Simulation summary

An Al atom (bonded to 4 O at 1.66 to 1.92 Å; 2.3 Å from the defect's centre; 4.2 Å into the amorphous Al2O3 from the interface at the N face (000-1) of GaN) at interstitial H (charge +1; 2.1 Å into the amorphous Al2O3 from the interface at the N face (000-1) of GaN) in a stack of Al₂O₃/GaN(0001) was studied in HSE06 ΔSCF (remark: atoms' shifts narrowly missed their lab check; one small model of the interface; the glass has partly ordered; includes a wider rearrangement of the stack; the frozen core made Al's shifts 12% off in test molecules), where its change in the same atom's Al 2p binding energy on introducing the defect equals 0.50 eV. An Al atom (bonded to 3 O at 1.71 to 1.75 Å and 1 N at 2.05 Å; bonded to the added N; 2.1 Å into the amorphous Al2O3 from the interface) at an O vacancy with 2 N in place of 2 O beside it (charge +6; 0.1 Å into the amorphous Al2O3 from the interface) in a stack of non-crystalline Al₂O₃ layer over a non-crystalline InGaZnO₄ underlayer was studied in r2SCAN ΔSCF on HSE06 geometries (remark: atoms' shifts narrowly missed their lab check; one small model of the interface; includes a wider rearrangement of the stack; an unsure alignment; atoms move off their sites; the frozen core made Al's shifts 12% off in test molecules), where its change in the same atom's Al 2p binding energy on introducing the defect equals 2.55 eV. Within PBEsol ΔSCF on HSE06 geometries, an Al atom (bonded to 4 O at 1.74 to 1.78 Å; 2.2 Å from the defect's centre; 0.1 Å into the amorphous InGa3Zn2O8 from the interface) at an O vacancy (charge 0; 0.2 Å into the amorphous InGa3Zn2O8 from the interface) in a stack of non-crystalline Al₂O₃ layer over a non-crystalline InGa₃Zn₂O₈ underlayer (remark: atoms' shifts narrowly missed their lab check; one small model of the interface; the frozen core made Al's shifts 12% off in test molecules) is found to have a change in the same atom's Al 2p binding energy on introducing the defect of -0.06 eV, an Al 2p binding-energy shift excluding final-state screening, vs. the same atom with no defect of -0.09 eV and a ΔE_B^final(Al 2p), screening term only, vs. the same atom without the defect of 0.03 eV. Within r2SCAN ΔSCF, an Al atom (bonded to 5 O at 1.79 to 2.04 Å; 4.8 Å into the amorphous Al2O3 from the electrode's outer plane) in a stack of amorphous Al2O3 between Mo(110) electrodes (remark: atoms' shifts narrowly missed their lab check; one small model of the interface; the stack has a lower, rebuilt form; the shift's zero is unsure by a few tenths of an eV; the frozen core made Al's shifts 12% off in test molecules) is found to have a ΔBE(Al 2p) vs. the mean in amorphous Al₂O₃ at 3–5.5 Å from the metal of -0.04 eV. A chlorine-for-oxygen substitution complexed with an aluminum-for-zirconium substitution in monoclinic ZrO₂ (P2₁/c) (charge 0, on the O site with 3 Zr at 2.05 to 2.16 Å, atom: Al with 5 O at 1.81 to 2.03 Å and 1 Cl at 2.30 Å, part of the defect) was studied in PBEsol ΔSCF on r2SCAN geometries (remark: such values missed their lab check, which had only other elements), where its Al 2p core-level binding energy shift relative to substitutional Al on the Zr site in charge state -1 equals -0.04 eV. Within PBEsol ΔSCF on HSE06 geometries, an Al atom (bonded to 5 O at 1.79 to 1.94 Å; 2.3 Å from the defect's centre; 5.5 Å into the amorphous Al2O3 from the other interface) at an O vacancy (charge 0; 4.2 Å into the amorphous Al2O3 from the interface) in a stack of non-crystalline Al₂O₃ layer over a non-crystalline In₃GaZn₂O₈ underlayer (remark: atoms' shifts narrowly missed their lab check; one small model of the interface; the frozen core made Al's shifts 12% off in test molecules) is found to have a change in the same atom's Al 2p binding energy on introducing the defect of -0.20 eV, an Al 2p binding-energy shift excluding final-state screening, vs. the same atom with no defect of -0.08 eV and a ΔE_B^final(Al 2p), screening term only, vs. the same atom without the defect of -0.12 eV.